Computed values

| Crystal | Space group | System | Functional | Remark | Effective mass of electrons [m_e] | lab value |
|---|---|---|---|---|---|---|
| ordered In0.5GaAl0.5O3 | R3, no. 146 | - | PBEsol | - | 0.25 | - |
| CaLa2Se4 | I-42d, no. 122 | - | PBEsol | - | 0.50 | - |
| Hf3ZrS5Se3 | Cm | +1% biaxial strain in the (100) plane | r2SCAN+D3(BJ)-ATM | - | 0.63 | - |
| ordered Cd0.2Zn0.8S | R3m, no. 160 | uniaxially strained by +0.75% along [0001] | PBEsol | - | 0.16 | - |
| ice VIII (H2O) | I41/amd | +1.8% shear strain between [110] and [001] | PBE+D3(BJ) | - | 0.45 | - |
| TiCl4 | P2/c | - | LDA | doubtful | 3.42 | - |
| Sc3BN4 | Pm | at 9 GPa | r²SCAN | - | 0.88 | - |
| ordered MoSe1.5Te0.5 | P3m1, no. 156 | +1.6% biaxial strain in (0001), no Poisson relaxation | rev-vdW-DF2 | - | 0.71 | - |
| SiO2 | P213, no. 198 | uniaxially strained by +2.4% along [110] | PBEsol | - | 0.56 | SiO2 (amorphous): electron mass = 0.5 m_e (film, tunnelling effective mass, thermally grown thin oxide, Fowler-Nordheim tunnelling) |
| MgSn5O6 | P4mm, no. 99 | -0.8% equibiaxial strain in (001) | PBE+D3(BJ) | - | 0.35 | - |
| CdPO3 | R3, no. 146 | uniaxially strained by -1.2% along [0001] | PBE | - | 1.45 | - |
| ordered AlSe0.5S0.5 | - | 2D sheet | PBEsol | - | 0.52 | - |
| half-Heusler TiNiSi | - | - | PBE | - | 0.89 | - |
| ScBi2FeO6 | R3, no. 146 | ε = +2.4% along [0001], all other strain components zero | PBEsol | doubtful | 3.46 | - |
| SnWO5 | I4mm, no. 107 | - | vdW-DF-cx | - | 0.95 | - |
| ZnSc2GeO6 | P-6m2, no. 187 | - | r²SCAN | - | 0.55 | - |
| HfSnS4 | I-4 | - | PBE | - | 0.62 | - |
| AlB3N4 | Pmm2, no. 25 | under 0.5 GPa pressure | LDA | doubtful | 0.71 | - |
| YAlN2 | R-3m, no. 166 | under 12 GPa pressure | PBEsol | - | 0.29 | - |
| ordered ZnSe0.5Te0.5 | P3m1, no. 156 | - | PBE+D3(BJ) | - | 0.10 | - |
| ordered LiTa0.5Nb0.5O3 | R3, no. 146 | - | PBE | doubtful | 2.70 | - |
| ordered YGaAl0.5In0.5N3 | P1, no. 1 | -0.8% equibiaxial strain in (001) | PBE | - | 0.35 | - |
| Hg2Ge2N3Cl3 | R3, no. 146 | - | PBEsol+D3 | - | 0.12 | - |
| ordered Sn0.125Si0.375Ge0.5 | P-4m2, no. 115 | ε = +1.6% along [001], all other strain components zero | GFN1-xTB (tight binding) | doubtful: the gap is so narrow that the bands may be inverted | 0.25 | - |